Computed values

gaseous InCl3(OH2)⁺ (doublet, cation of: aquatrichloroindium) was studied in ωB97X-D3(BJ), where its shortest In-Cl distance (center to ligand) equals 2.237 Å, its longest In-Cl distance (center to ligand) equals 2.383 Å, its In-O distance equals 2.195 Å, its smallest Cl-In-Cl angle equals 68 degrees, its largest Cl-In-Cl angle equals 139 degrees and its smallest Cl-In-O angle equals 100 degrees.
gaseous InCl3(thf)⁺ (doublet, cation of: trichloro(tetrahydrofuran)indium) was studied in ωB97X-D3(BJ), where its shortest In-Cl distance (center to ligand) equals 2.247 Å, its longest In-Cl distance (center to ligand) equals 2.397 Å, its In-O distance equals 2.102 Å, its smallest Cl-In-Cl angle equals 68 degrees, its largest Cl-In-Cl angle equals 134 degrees and its smallest Cl-In-O angle equals 102 degrees.
gaseous InCl3(OMe2) (name: trichloro(dimethyl ether)indium) was studied in ωB97X-D3(BJ), where its shortest In-Cl distance (center to ligand) equals 2.309 Å, its longest In-Cl distance (center to ligand) equals 2.320 Å, its In-O distance equals 2.237 Å, its smallest Cl-In-Cl angle equals 117 degrees, its largest Cl-In-Cl angle equals 120 degrees and its smallest Cl-In-O angle equals 95 degrees.
gaseous InCl3(NCMe)⁺ (doublet, cation of: (acetonitrile)trichloroindium) was studied in ωB97X-D3(BJ), where its shortest In-Cl distance (center to ligand) equals 2.245 Å, its longest In-Cl distance (center to ligand) equals 2.395 Å, its In-N distance equals 2.168 Å, its smallest Cl-In-Cl angle equals 68 degrees, its largest Cl-In-Cl angle equals 132 degrees and its smallest Cl-In-N angle equals 104 degrees.
Within PBE0-D3(BJ), gaseous [InCl2(OAc)]2 is found to have a shortest In-Cl distance (centre to ligand) of 2.302 Å, a longest In-Cl distance (centre to ligand) of 2.313 Å, a shortest In-O distance (centre to ligand) of 2.090 Å, a longest In-O distance (centre to ligand) of 2.309 Å, an intrinsic atomic orbital charge on the central In of 1.13 e and a Bader charge on the central In of 1.80 e.
gaseous InCl2(OSiH3)⁺ (doublet, cation of: dichloro(siloxo)indium) was studied in ωB97X-D3(BJ) (remark: the ion is at best metastable), where its shortest In-Cl distance (center to ligand) equals 2.223 Å, its longest In-Cl distance (center to ligand) equals 2.424 Å, its In-O distance equals 1.958 Å, its Cl-In-Cl angle equals 123 degrees, its smallest Cl-In-O angle equals 94 degrees and its largest Cl-In-O angle equals 142 degrees.
Within ωB97X-D3(BJ), gaseous InCl3(PH3)⁺ (doublet, in loosely held pieces, cation of: trichloro(phosphine)indium) (remark: DFT may falsely share the charge between the ion's pieces) is found to have a shortest In-Cl distance of 2.236 Å and a In-P distance of 3.765 Å.
gaseous InCl3(NH3)⁺ (doublet, cation of: amminetrichloroindium) was studied in ωB97X-D3(BJ), where its shortest In-Cl distance (center to ligand) equals 2.246 Å, its longest In-Cl distance (center to ligand) equals 2.399 Å, its In-N distance equals 2.219 Å, its smallest Cl-In-Cl angle equals 68 degrees, its largest Cl-In-Cl angle equals 133 degrees and its smallest Cl-In-N angle equals 102 degrees.